Computed values

Within r²SCAN+rVV10, PBr7 (Pnma) is found to have an rms atomic displacement of phosphorus per Cartesian direction at 0 K of 0.054 Å and an rms atomic displacement of bromine per Cartesian direction at 0 K of 0.060 Å.
Al2Sn(BO3)2F2 (I41/amd) was studied in DFT-r2SCAN, where its rms atomic displacement of aluminum per Cartesian direction at 0 K equals 0.043 Å, its rms atomic displacement of tin per Cartesian direction at 0 K equals 0.038 Å, its rms atomic displacement of boron per Cartesian direction at 0 K equals 0.051 Å, its rms atomic displacement of oxygen per Cartesian direction at 0 K equals 0.055 Å and its rms atomic displacement of fluorine per Cartesian direction at 0 K equals 0.057 Å.
Ir2TiAl (I4/mmm) was studied in DFT-r2SCAN, where its rms atomic displacement of iridium per Cartesian direction at 0 K equals 0.029 Å, its rms atomic displacement of titanium per Cartesian direction at 0 K equals 0.040 Å and its rms atomic displacement of aluminum per Cartesian direction at 0 K equals 0.048 Å.
Within DFT-r2SCAN, TaMnFeSn (F-43m) is found to have an rms atomic displacement of tantalum per Cartesian direction at 0 K of 0.029 Å, an rms atomic displacement of manganese per Cartesian direction at 0 K of 0.040 Å, an rms atomic displacement of iron per Cartesian direction at 0 K of 0.041 Å and an rms atomic displacement of tin per Cartesian direction at 0 K of 0.033 Å.
Within r²SCAN+rVV10, SrYAgTe3 (P21/m) is found to have an rms atomic displacement of silver per Cartesian direction at 0 K of 0.049 Å, an rms atomic displacement of strontium per Cartesian direction at 0 K of 0.047 Å, an rms atomic displacement of yttrium per Cartesian direction at 0 K of 0.042 Å and an rms atomic displacement of tellurium per Cartesian direction at 0 K of 0.040 Å.
CuCrP2S6 (P21/c) was studied in r²SCAN+rVV10, where its rms atomic displacement of copper per Cartesian direction at 0 K equals 0.057 Å, its rms atomic displacement of chromium per Cartesian direction at 0 K equals 0.044 Å, its rms atomic displacement of phosphorus per Cartesian direction at 0 K equals 0.046 Å and its rms atomic displacement of sulfur per Cartesian direction at 0 K equals 0.053 Å.
MgCr4Se8 (F-43m) was studied in DFT-r2SCAN, where its rms atomic displacement of magnesium per Cartesian direction at 0 K equals 0.058 Å, its rms atomic displacement of chromium per Cartesian direction at 0 K equals 0.047 Å and its rms atomic displacement of selenium per Cartesian direction at 0 K equals 0.044 Å.
Within DFT-r2SCAN, Na3BiMg2O6 (C2/m) is found to have an rms atomic displacement of sodium per Cartesian direction at 0 K of 0.060 Å, an rms atomic displacement of bismuth per Cartesian direction at 0 K of 0.026 Å, an rms atomic displacement of magnesium per Cartesian direction at 0 K of 0.050 Å and an rms atomic displacement of oxygen per Cartesian direction at 0 K of 0.054 Å.
Within DFT-r2SCAN, ζ-Mn2N (Pbcn) is found to have an rms atomic displacement of manganese per Cartesian direction at 0 K of 0.042 Å and an rms atomic displacement of nitrogen per Cartesian direction at 0 K of 0.056 Å.
defect chalcopyrite HgIn2Te4 (I-4) was studied in r²SCAN+rVV10, where its rms atomic displacement of mercury per Cartesian direction at 0 K equals 0.045 Å, its rms atomic displacement of indium per Cartesian direction at 0 K equals 0.044 Å and its rms atomic displacement of tellurium per Cartesian direction at 0 K equals 0.043 Å.
Within DFT-r2SCAN, Ti3Si (P42/n) is found to have an rms atomic displacement of titanium per Cartesian direction at 0 K of 0.044 Å and an rms atomic displacement of silicon per Cartesian direction at 0 K of 0.046 Å.
zircon-type LuVO4 was studied in DFT-r2SCAN, where its rms atomic displacement of lutetium per Cartesian direction at 0 K equals 0.030 Å, its rms atomic displacement of vanadium per Cartesian direction at 0 K equals 0.036 Å and its rms atomic displacement of oxygen per Cartesian direction at 0 K equals 0.060 Å.
AgZnPdF6 (C2/c) was studied in DFT-r2SCAN, where its rms atomic displacement of silver per Cartesian direction at 0 K equals 0.045 Å, its rms atomic displacement of zinc per Cartesian direction at 0 K equals 0.047 Å, its rms atomic displacement of palladium per Cartesian direction at 0 K equals 0.039 Å and its rms atomic displacement of fluorine per Cartesian direction at 0 K equals 0.069 Å.
Hf2TiS6 (C2/m) was studied in r²SCAN+rVV10, where its rms atomic displacement of hafnium per Cartesian direction at 0 K equals 0.035 Å, its rms atomic displacement of titanium per Cartesian direction at 0 K equals 0.055 Å and its rms atomic displacement of sulfur per Cartesian direction at 0 K equals 0.049 Å.
Hf2FePtBi2 (I-42d) was studied in DFT-r2SCAN, where its rms atomic displacement of hafnium per Cartesian direction at 0 K equals 0.030 Å, its rms atomic displacement of iron per Cartesian direction at 0 K equals 0.039 Å, its rms atomic displacement of platinum per Cartesian direction at 0 K equals 0.029 Å and its rms atomic displacement of bismuth per Cartesian direction at 0 K equals 0.029 Å.
Mg14NiCoO16 (Pmmm) was studied in r²SCAN+U, where its rms atomic displacement of magnesium per Cartesian direction at 0 K equals 0.047 Å, its rms atomic displacement of nickel per Cartesian direction at 0 K equals 0.037 Å, its rms atomic displacement of cobalt per Cartesian direction at 0 K equals 0.037 Å and its rms atomic displacement of oxygen per Cartesian direction at 0 K equals 0.051 Å.
Within DFT-r2SCAN, Sr4OF6 (P42/nmc) is found to have an rms atomic displacement of strontium per Cartesian direction at 0 K of 0.040 Å, an rms atomic displacement of oxygen per Cartesian direction at 0 K of 0.059 Å and an rms atomic displacement of fluorine per Cartesian direction at 0 K of 0.065 Å.
chalcopyrite CdGeAs2 (I-42d) was studied in r²SCAN+rVV10, where its rms atomic displacement of cadmium per Cartesian direction at 0 K equals 0.046 Å, its rms atomic displacement of germanium per Cartesian direction at 0 K equals 0.042 Å and its rms atomic displacement of arsenic per Cartesian direction at 0 K equals 0.043 Å.
CoCrS3 (P21/m) was studied in DFT-r2SCAN, where its rms atomic displacement of cobalt per Cartesian direction at 0 K equals 0.037 Å, its rms atomic displacement of chromium per Cartesian direction at 0 K equals 0.043 Å and its rms atomic displacement of sulfur per Cartesian direction at 0 K equals 0.047 Å.
Within r²SCAN+rVV10, Cd2ZnSe2S (Cmc21) is found to have an rms atomic displacement of cadmium per Cartesian direction at 0 K of 0.047 Å, an rms atomic displacement of zinc per Cartesian direction at 0 K of 0.049 Å, an rms atomic displacement of selenium per Cartesian direction at 0 K of 0.045 Å and an rms atomic displacement of sulfur per Cartesian direction at 0 K of 0.052 Å.
BaYFeO4 (Pnma) was studied in r²SCAN+U, where its rms atomic displacement of barium per Cartesian direction at 0 K equals 0.036 Å, its rms atomic displacement of yttrium per Cartesian direction at 0 K equals 0.034 Å, its rms atomic displacement of iron per Cartesian direction at 0 K equals 0.038 Å and its rms atomic displacement of oxygen per Cartesian direction at 0 K equals 0.058 Å.
Ag2CdO4 (I41/a) was studied in DFT-r2SCAN, where its rms atomic displacement of silver per Cartesian direction at 0 K equals 0.033 Å, its rms atomic displacement of cadmium per Cartesian direction at 0 K equals 0.039 Å and its rms atomic displacement of oxygen per Cartesian direction at 0 K equals 0.056 Å.
Sc3SbTe3 (I4132) was studied in r²SCAN+rVV10, where its rms atomic displacement of scandium per Cartesian direction at 0 K equals 0.049 Å, its rms atomic displacement of antimony per Cartesian direction at 0 K equals 0.037 Å and its rms atomic displacement of tellurium per Cartesian direction at 0 K equals 0.039 Å.
Sr2CoTaO6 (Fm-3m) was studied in r²SCAN+U, where its rms atomic displacement of strontium per Cartesian direction at 0 K equals 0.039 Å, its rms atomic displacement of cobalt per Cartesian direction at 0 K equals 0.032 Å, its rms atomic displacement of tantalum per Cartesian direction at 0 K equals 0.025 Å and its rms atomic displacement of oxygen per Cartesian direction at 0 K equals 0.057 Å.